{"formula": "Ta3Ir5", "sg": "Amm2", "case": "at 6 GPa", "xc": "r²SCAN", "longest distance from Ir to its first shell of neighbours [Å]": 2.861, "change in volume [%]": -1.878}
{"formula": "B19 MoIr", "case": "+1% biaxial strain parallel to (001)", "xc": "GGA-PBEsol", "longest distance from Ir to its first shell of neighbours [Å]": 2.782, "strain normal to the (001) plane [%]": -0.623}
{"formula": "IrRhPt10", "sg": "C2/m, #12", "case": "+4.5% biaxial strain parallel to (001)", "xc": "r²SCAN", "longest distance from Ir to its first shell of neighbours [Å]": 2.891, "strain normal to the (001) plane [%]": -6.151}
{"formula": "CsRb2Ir3S6", "sg": "Cm, #8", "case": "+1% biaxial strain parallel to (001)", "xc": "HSE", "longest distance from Ir to its first shell of neighbours [Å]": 2.434, "strain normal to the (001) plane [%]": -0.687}
{"formula": "Sr2IrCd", "sg": "Cm, #8", "case": "+1.5% biaxial strain parallel to (001)", "xc": "GGA-PBEsol", "longest distance from Ir to its first shell of neighbours [Å]": 2.687, "strain normal to the (001) plane [%]": -2.008}
{"formula": "Sc6NiRu2Ir3", "sg": "C2/m, #12", "case": "+2% uniaxial deformation along [010]", "xc": "r²SCAN", "longest distance from Ir to its first shell of neighbours [Å]": 2.780, "mean transverse strain [%]": -0.537}
{"formula": "TiIr", "sg": "Cmmm, #65", "xc": "r²SCAN", "longest distance from Ir to its first shell of neighbours [Å]": 3.078}
{"formula": "Ti3CoIr2Al6", "sg": "Cmmm, #65", "case": "external pressure of 10 GPa", "xc": "r²SCAN", "longest distance from Ir to its first shell of neighbours [Å]": 2.861, "change in volume [%]": -5.556}
{"formula": "Mo2Ru2CoIrSi6", "sg": "Fmm2, #42", "xc": "r²SCAN", "longest distance from Ir to its first shell of neighbours [Å]": 2.525}
{"formula": "HfIrCu", "sg": "Cmcm, #63", "case": "+1.6% biaxial strain parallel to (010)", "xc": "r²SCAN", "longest distance from Ir to its first shell of neighbours [Å]": 3.126, "strain normal to the (010) plane [%]": -1.788}
{"formula": "ScIrGa2", "sg": "Cmcm, #63", "case": "external pressure of 6 GPa", "xc": "r²SCAN", "longest distance from Ir to its first shell of neighbours [Å]": 2.922, "change in volume [%]": -4.188}
{"formula": "Ir5RhSi4", "sg": "C2/m, #12", "case": "+3.6% biaxial strain parallel to (001)", "xc": "r²SCAN", "longest distance from Ir to its first shell of neighbours [Å]": 3.043, "strain normal to the (001) plane [%]": -1.761}